Q: What does r²SCAN on HSE06 geometries give for Zr on Hf's site next to interstitial Cu in monoclinic HfO2 (P21/c) (charge 0, spin 1/2, about C1 symmetry, nucleus: O with 3 Hf at 2.10 to 2.29 Å, 1 Cu at 2.19 Å and 1 Zr at 2.24 Å, 2.24 Å from the atom with the most spin) (remark: this charge is never the stable one)?
A: The eQV_zz/h at the ¹⁷O nucleus is 1.30 MHz and the site spin magnetisation (Voronoi-cell integration) is 0.073 electrons.